First-principles data

rVV10 run on TaSn2SSe5 (P3m1), neutral S-on-Se antisite (site 2 of 5), 36-atom cell, from the pure elements finished: ΔE_f = -0.35 eV
PET-MAD-S 1.6 (machine-learned potential) run on ZnPd₅Hf (P4/mmm, No. 123), neutral Zn-on-Hf antisite defect, 28-atom supercell, elemental reference states finished: ΔE_f = 2.40 eV
DFT-r2SCAN run on Ge6SSe4Te (P3m1), neutral Te vacancy, 48-atom cell, from the pure elements finished: ΔE_f = 1.72 eV
r²SCAN+D3(BJ) run on ordered W₀.₂₅Mo₀.₇₅S₂ (P6̄m2, No. 187), neutral Mo vacancy (site 2 of 2), 48-atom supercell, elemental reference states finished: ΔE_f = 7.18 eV
DFT (LDA) run on Al₅Ga₂As₇ (R3m, No. 160), neutral As vacancy (site 2 of 7), 42-atom supercell, elemental reference states (remark: doubtful: it includes the strain energy of another functional's geometry) finished: ΔE_f = 3.50 eV
DFT-PBEsol run on LaHfRh2 (P4/mmm), neutral La-on-Hf antisite, 32-atom cell, from the pure elements finished: ΔE_f = 1.23 eV
DFT-PBEsol run on AlZnIr₂Mn₂Ti₂ (P4̄m2, No. 115), neutral Ti vacancy (site 2 of 2), 32-atom supercell, elemental reference states finished: ΔE_f = 3.08 eV
r²SCAN+SOC run on ZrSc₃O (Pm3̄m, No. 221), neutral Sc vacancy, 40-atom supercell, elemental reference states finished: ΔE_f = 2.66 eV
DFT-r2SCAN run on ordered AlP₀.₁₂₅As₀.₃₇₅Sb₀.₅ (Pm, No. 6), neutral Al vacancy (site 5 of 8), 32-atom supercell, elemental reference states finished: ΔE_f = 2.76 eV
DFT (LDA) run on ordered GaTe₀.₂₅Se₀.₇₅ (Pmn2₁, No. 31), neutral Se vacancy (site 1 of 3), 32-atom supercell, elemental reference states (remark: doubtful: it includes the strain energy of another functional's geometry) finished: ΔE_f = 3.12 eV
DFT-PBEsol run on Li2BaCaP2 (P-3m1), neutral P vacancy, 54-atom cell, from the pure elements finished: ΔE_f = 3.61 eV
DFT-PBEsol run on CaBa₅ (P4/mmm, No. 123), neutral Ba vacancy (next to 8 Ba), 24-atom simulation cell, Ca-rich chemical potentials finished: ΔE_f = 1.12 eV
r²SCAN+SOC run on MoSc₃N₄ (P2/c, No. 13), neutral Mo vacancy, 32-atom supercell, elemental reference states (remark: doubtful: it includes the strain energy of another functional's geometry) finished: ΔE_f = 3.05 eV
r²SCAN+rVV10 run on Pd₁₄CrTe (P4/mmm, No. 123), neutral Te-on-Pd antisite defect (site 1 of 5), 32-atom supercell, elemental reference states finished: ΔE_f = -0.83 eV
PET-OMat-S (machine-learned potential) run on strontium tellurate (I4₁/a, No. 88), neutral Te vacancy, 24-atom supercell, elemental reference states finished: ΔE_f = 11.85 eV
DFT (LDA) run on silver antimonate (C2/m, No. 12), neutral O vacancy (site 2 of 2), 30-atom supercell, elemental reference states (remark: doubtful: it includes the strain energy of another functional's geometry) finished: ΔE_f = 3.07 eV
DFT-r2SCAN run on Rb2Zn3O4 (C2/c), neutral Zn interstitial, 36-atom cell, from the pure elements finished: ΔE_f = 2.98 eV
DFT-HSE06 run on Co2Te2ClBr (Pmm2), neutral Te vacancy (site 2 of 2), 24-atom cell, from the pure elements (remark: doubtful: it includes the strain energy of another functional's geometry) finished: ΔE_f = -0.59 eV
DFT-PBEsol run on Cu6NbWTe8 (P-4m2), neutral Cu vacancy (site 2 of 3), 32-atom cell, from the pure elements finished: ΔE_f = 0.05 eV
DFT-r2SCAN run on NbCo7 (Fm-3m), neutral Co vacancy (next to 12 Co), 32-atom cell, Nb-rich finished: ΔE_f = 1.95 eV
DFT-r2SCAN run on ordered Hg₀.₂₅Zn₀.₇₅S (Pm, No. 6), neutral S self-interstitial, 32-atom supercell, elemental reference states finished: ΔE_f = 1.89 eV
DFT-r2SCAN run on ordered Cd₀.₅Zn₀.₅S₀.₇₅Se₀.₂₅ (P2, No. 3), neutral Zn vacancy (next to 4 S), 32-atom supercell, elemental reference states (remark: doubtful) finished: ΔE_f = 4.32 eV
PET-OMAD-S (machine-learned potential) run on AlGa₂NP₂ (Cm, No. 8), neutral Al-on-P antisite defect (site 2 of 4), 36-atom supercell, elemental reference states finished: ΔE_f = 1.90 eV
DFT-r2SCAN run on Ta₃CSe₃, neutral Se-on-C antisite defect in a sheet, 28-atom supercell, elemental reference states finished: ΔE_f = 2.72 eV
r²SCAN+D3(BJ)-ATM run on Al₂In₂N₃As (Pm, No. 6), neutral Al-on-In antisite defect (site 2 of 4), 32-atom supercell, elemental reference states finished: ΔE_f = -1.99 eV
PET-OMat-S (machine-learned potential) run on VSn3S6Se2 (Cm), neutral Cu interstitial, 24-atom cell, from the pure elements finished: ΔE_f = -0.84 eV
DFT-PBEsol run on LaRuRhAs2 (I-4m2), neutral Rh-on-La antisite, 25-atom cell, from the pure elements finished: ΔE_f = 3.62 eV
SG4 run on Nb₄Ba₃KO₁₂ (P4/mmm, No. 123), neutral Ba vacancy (site 3 of 3), 40-atom supercell, elemental reference states (remark: doubtful: it includes the strain energy of another functional's geometry) finished: ΔE_f = 3.62 eV
DFT-HSE06 run on Ta5Mo (P4/mmm), neutral Ta vacancy (site 1 of 3), 24-atom cell, Mo-rich (remark: doubtful: it includes the strain energy of another functional's geometry) finished: ΔE_f = 3.30 eV
r²SCAN+rVV10 run on CaFeGaO4 (Cmcm), neutral O vacancy (4-fold site), 28-atom cell, from the pure elements (remark: doubtful: it includes the strain energy of another functional's geometry) finished: ΔE_f = 5.11 eV
DFT-HSE06 run on Al₄NiIr₃Y₂ (P4̄m2, No. 115), neutral Ni self-interstitial, 30-atom supercell, elemental reference states (remark: doubtful: it includes the strain energy of another functional's geometry) finished: ΔE_f = 0.92 eV
DFT-HSE06 run on CuSc₂Y (Cmcm, No. 63), neutral Cu-on-Sc antisite defect, 32-atom supercell, elemental reference states (remark: doubtful: it includes the strain energy of another functional's geometry) finished: ΔE_f = 0.68 eV